Computed values

At the ωB97M-V/C-PCM//B3LYP-D4 level, the reaction of HF with SiH(GeH3)(OH)–GeH3 (model compound for SiGe) that cleaves the Si–Ge linkage in aqueous solution (3 further explicit waters, etchant at 1 mol/L, associative path) (remark: this method missed its lab check; in ωB97M-V/SMD it lies below a neighboring minimum, so is no barrier from that side) shows a Gibbs free energy of TS3 (2 H transfers) relative to the separated reactants at 25 °C of 59.6 kJ/mol.
At the RPBE on rescaled rev-vdW-DF2 geometries level, Ge in place of one Al atom 4.2 Å below the Al/Ru-terminated RuAl(110) surface (remark: the same calculation in rev-vdW-DF2 missed its lab check on pure metals) shows a substitutional formation energy E_form (Ge supplied by solid germanium, Al removed to solid aluminum) of 0.55 eV.
At the DD-RSH-CAM level, a Ge dopant on a S site (Ge(S)) in tungstenite (tungsten disulfide) (space group P63/mmc) shows a zero-phonon line (ZPL) for hole capture at q = -2 of 1.02 eV, a Franck–Condon shift for hole capture at charge -2 of 0.09 eV, an average phonon energy for hole capture in charge state -2 of 22 meV, a lower bound on the HR factor for hole capture at charge -2 of 4.0, a classical barrier for nonradiative hole capture in charge state -2 of 2.49 eV and a vertical emission energy for radiative hole capture by the -2 state of 0.94 eV.
At the LAK on r2SCAN geometries level, a Zn atom (bonded to 4 O at 1.90 to 2.13 Å) in InGaZnO4 in a low-density amorphous state at 5.24 g/cm³ (defect-free, quenched sample 5) (remark: such values missed their lab check; a learned potential made the glass) shows a ⁶⁷Zn quadrupolar coupling constant C_Q of -20.7 MHz.
According to harmonic transition-state theory on rev-vdW-DF2, the reaction CH3NHCCH* → CH3NCCH* + H* on Al/Co-terminated CoAl(110) (remark: this method missed its lab check on barriers) has a lg(k_fwd/s⁻¹) at 200 °C of 6.1, a lg(k_fwd/s⁻¹) at 300 °C of 7.3, a lg(k_fwd/s⁻¹) at 400 °C of 8.1, a common logarithm of the rate constant of the back reaction in s⁻¹ per site, at 300 °C and unit coverages of 5.5 and a log10 of the fraction of gas-phase collisions with the surface that lead to reaction at 300 °C of 0.0.
According to DFT (LDA), Ti-doped polar orthorhombic ZrO2 (Pca2₁) with Ti on 6.25% of cation sites ((111) film at -1% biaxial strain, one quasi-random Zr30Ti2O64 cell, single domain, axis 1 the long one and 3 along the polarization as counted from fluorite) (remark: not checked against measurements) has a piezoelectric stress coefficient e33 of -2.10 C/m2, a piezoelectric stress coefficient e31 of -1.33 C/m2, a piezoelectric stress coefficient e32 of -1.95 C/m2, a piezoelectric stress coefficient e15 of -0.23 C/m2 and a piezoelectric stress coefficient e24 of 0.83 C/m2.
According to r2SCAN on HSE06 geometries, a Fe dopant on an Al site (Fe(Al)) in alpha-alumina (space group R-3c) (charge +1, spin 1, about C1 symmetry, nucleus: O with 3 Al at 1.88 to 2.02 Å and 1 Fe at 1.90 Å, 1.9 Å from the atom with the most spin) (remark: in a test radical the isotropic part was over 25% off the all-electron value) has a ¹⁷O hyperfine coupling (Axx + Ayy + Azz)/3 of -1.86 MHz and an axial component of the ¹⁷O hyperfine tensor, (A∥ − A_iso)/2 of 2.77 MHz.
According to DD-PBE0 on HSE06 geometries, a F–N defect pair (F(O)–N(O)) in monoclinic hafnium oxide (charge +1, spin 1/2, on the O site with 3 Hf at a mean 2.08 Å and the O site with 3 Hf at a mean 2.08 Å, about C1 symmetry, nucleus: Hf with 6 O at 2.04 to 2.23 Å and 1 N at 2.12 Å, 2.12 Å from the atom with the most spin) (remark: this charge is never the stable one) has a Voronoi spin population of the atom of -0.003 electrons.
According to DFT-r2SCAN, a Li interstitial defect (Li(i)) in wurtzite beryllium oxide has a Bader charge of the Li atom in charge state +1 of 0.85 e.
According to r2SCAN+rVV10, H2S adsorbed on AlN(0001), with NH2 on three in four of the top Al atoms and NH3 on the rest (coverage 1.00 per nm², intact) (remark: the slab has an unscreened polarization field) has a distortion energy of the surface on adsorption of 0.02 eV, an E_def(adsorbate) of 0.01 eV, an interaction energy of the deformed adsorbate and surface of -0.30 eV, a nonlocal correlation contribution to the adsorption energy (dispersion) of -0.11 eV, a ΔZPE of adsorption of 0.05 eV and a largest harmonic wavenumber of the adsorbed species of 2699 cm-1.
At the RPBE//r2SCAN+rVV10 level, the reaction NMe2* → MeN=CH2* + H* (ligand's decomposition on a metal; following HNMe2 → NMe2* + H) on bare Mo(110) (1.12 nm² cell) shows an E_act of 0.66 eV and a backward reaction barrier of 0.93 eV.
At the rev-vdW-DF2//r2SCAN+rVV10 level, the reaction [C2H3O2]* + HfCpCl3 → Cl* + [C2H3O2]Hf(C5H5)Cl2 (HfCpCl3 = trichloro(cyclopentadienyl)hafnium) at a full inhibitor layer of acetic acid (bound by AcOH + OH* → C2H3O2* + H2O; 3.4 per nm²), less one molecule per cell, on a-SiO2 with an OH site density of 4.1 sites/nm² (1.45 nm² cell) (remark: not checked against measurements; an unconfirmed saddle; one patch of a glass that a learned potential made; the slab has a lower form) shows an apparent activation energy relative to the separated reactants of 0.29 eV and a transition-state energy relative to the adsorbed state of 1.06 eV.
At the transition-state theory on optB88-vdW//r2SCAN+rVV10 level, the reaction RuCp2 → Ru(C5H5)* + C5H5* (RuCp2 = bis(cyclopentadienyl)ruthenium) on clean Cu(111) surface (0.88 nm² cell, gas at 10 Pa) (remark: r2SCAN+rVV10 missed its lab check on sticking probabilities; the saddle may be that of another motion; with estimated vibrations) shows a log10 of the first-order rate constant for reaction of the adsorbed species, in s⁻¹, at 250 °C of -12.0.
According to PBE0-D3(BJ)//ωB97X-D3(BJ), the vapor-phase elimination of atomic Cl from ScCl3(AsH3) to give ScCl2(AsH3) (remark: not checked against measurements) has an energy required to break the bond at T = 0 K of 5.20 eV.
At the r2SCAN+rVV10 on rescaled PBEsol geometries level, ruthenium(10-11) surface (space group P63/mmc) (unreconstructed, terrace ending in a close pair of planes) (remark: not checked against measurements) shows a surface energy of 3.51 J m-2.
At the DFT-r2SCAN level, an In atom (bonded to 5 O; 3.23 Å from the defect) at interstitial H (charge +1; as a hydroxyl; nearest metals In at 2.9 Å, In at 2.9 Å, In at 2.9 Å, In at 3.1 Å and In at 3.1 Å) in In2O3 in the amorphous phase (remark: such values missed their lab check, which had only other elements; a learned potential made the glass) shows a C_Q (e²qQ/h) of ¹¹⁵In of -118 MHz and a quadrupole asymmetry parameter η of 0.73.
According to DFT-HSE06, free-standing 1T-ZrS2 monolayer with an H interstitial inside the layer (remark: depends on the cell's size; the same atoms are lower as another defect; not checked against measurements) has a binding energy of the free neutral atom to the sheet (positive if bound) of 0.46 eV.
At the HSE06 on r2SCAN+rVV10 geometries level, a 5-layer stack of BN in Ab Bc Ab Bc Ca stacking (sites lettered from the bottom, anions in capitals) (remark: not checked against measurements) shows an average electrostatic potential at the atoms of layer 2 relative to those of layer 1 (layers numbered from the bottom) of 129.6 mV, an average electrostatic potential at the atoms of layer 3 relative to those of layer 2 (layers numbered from the bottom) of -110.0 mV, an average electrostatic potential at the atoms of layer 4 relative to those of layer 3 (layers numbered from the bottom) of 113.8 mV and an average electrostatic potential at the atoms of layer 5 relative to those of layer 4 (layers numbered from the bottom) of 91.6 mV.
At the PBE0-D3(BJ) level, the gas-phase reaction Si(NEt2)4 → Si(NEt2)3 + NEt2 shows an initial-state Si-N bond length for the ligand that is lost of 1.724 angstrom, a total Wiberg-Mayer bond order to the leaving ligand of 0.81, a reciprocal of the compliance constant of the bond that breaks of 409 N/m, a QTAIM charge of the leaving ligand in the reactant of -0.79 e and a vertical electronic dissociation energy (unrelaxed fragments) of 430 kJ/mol.
According to B3LYP-D4/C-PCM, the aqueous cleavage of the Ge-O bond of Ge(OH)3-OGeH3 (a cluster model of GeO2) by HF with H3O⁺ (3 further explicit waters, etchant at 1 mol/L, its parts already together, associative path) (remark: this method missed its lab check) has a Gibbs free energy increase at 25 °C between the two points that define the ωB97M-V barrier of 34.9 kJ/mol.
At the PBE0-D3(BJ)//ωB97X-D3(BJ) level, dissociative electron capture by gaseous BCl(PH3) to give B(PH3)⁻ and atomic chlorine (remark: not checked against measurements; a ground state's spin is unsure; the neutral has a lower form) shows a thermochemical threshold at 0 K of 3.78 eV.
At the ωB97X-D3(BJ) level, the transition state for gas-phase addition of H2 to MoO2I2 to form Mo(OH)2I2 (singlet path) shows a breaking H-H bond distance of 1.08 angstrom, a Mayer bond order of the breaking H-H bond of 0.41, an interatomic distance R(H-O) of the incipient bond of 1.27 angstrom and a Mayer bond order of the forming H-O bond of 0.45.
At the DFT (LDA) level, perovskite-phase SrTiO3 with 1 lanthanum and 1 sodium co-substituted for strontium in every 8 formula units (lowest arrangement found, stress-free, space group P-4m2, pseudocubic axes a ≤ b ≤ c, single domain at 0 K and fixed strain) (remark: the same calculation in r2SCAN+rVV10 missed its lab check; functionals disagree over twofold along one direction; functionals disagree on whether it's polar; omits the quantum motion that keeps real SrTiO3 non-polar) shows a Tr(ε_static)/3 of 459, a static dielectric constant ε0 in the a direction of 550, an εb(0) of 550 and an εc(0) of 283.
According to optB88-vdW//rev-vdW-DF2, ring-C6 adsorbed on Ir(111) (ring-C6: a ring of bare carbon atoms) (remark: the same calculation in rev-vdW-DF2 missed its lab check) has a formation energy w.r.t. CH4(g) + H2(g) of 10.43 eV.